Crystal  Space group  Case  Functional  Remark  Result
RhPtGe(1 1 0)  F4̄3m  film 6.1 angstroms in thickness  r2SCAN  -  surface energy per unit area 1.72 J/m2
Hf2TiSi2  P4/mbm  -  LDA  -  N(E) within ~0.4 eV of EF 0.801 states/eV per atom
HfTaSi2C4  P3m1  N substituting for C (next to 3 Hf and 1 Ta), 25% N  LDA (VWN)  -  N(E) within ~0.4 eV of EF 0.262 states/eV per atom
Hf₆AgSb₂(101̄0)  P6̄2m  film 20.0 angstroms in thickness  SevenNet-l3i5 (machine-learned potential)  -  surface energy per unit area 1.03 J/m2
GaGe2Sb  I-42d  neutral Sb-on-Ga antisite, 32-atom cell, from the pure elements  PBEsol  doubtful  formation energy 1.29 eV
Ni₃InAl₂  P4/mmm  -  PBEsol  without LO-TO splitting  highest optical phonon frequency at Γ 352 1/cm
Ag₂CdGeS₄  Pna2₁  Ga_Cd defect, site fraction 1/4  r2SCAN  -  ΔE_sub 1.00 eV
Hf₂Nb₂VC₅  R3̄m  Ta_Nb defect, site fraction 1/8  BEEF-vdW  doubtful: it includes the strain energy of another functional's geometry  ΔE_sub -0.24 eV
IrBi₃O₇  Cmcm  S_O defect (site 2 of 4), site fraction 1/28  LDA  doubtful: it includes the strain energy of another functional's geometry  ΔE_sub 2.69 eV
Zr₃PtCu₂Al₃  P6̄2m  -  EAM (force field)  doubtful: it relaxed to a cell whose proportions differ from the given one's by over 8%  volume 17.2 Å^3/atom
HfSe2  C2/m  -  GLLB-SC  doubtful  electron band mass 0.46 m_e
NiAl2O4  Fd-3m  -  r2SCAN-L  -  N(E) within ~0.4 eV of EF 0.440 states/eV per atom; electron spin polarization in an energy window around EF -100 %; highest spin moment of any atom 1.598 Bohr magnetons
RaAs2O6  P-31m  (10-11) surface, 10.4 Å film  BEEF-vdW  doubtful: it includes the strain energy of another functional's geometry  surface energy per unit area 0.50 J/m2
H₄Mn₂P₂SO₉  P1  near configuration  HSE06  not the ground state  calculated largest spacing between adjacent energy levels near the Fermi level 1.675 eV; calculated occupied-unoccupied gap 1.675 eV; M_tot per cell 16 Bohr magnetons; highest spin moment of any atom 3.551 Bohr magnetons
Ba₂Sr₇(101̄1)  P3̄m1  film 10.5 angstroms in thickness  r2SCAN+D3(BJ)+SOC  -  N(E) within ~0.2 eV of EF 1.536 states/eV per atom
MgLa₂Ni₃Sb₄  P4̄m2  v_Sb⁰ defect (site 1 of 3), 30-atom host supercell  r2SCAN  -  average nearest-neighbor outward relaxation at the defect site 0.141 Å; largest host-atom relaxation distance 0.194 Å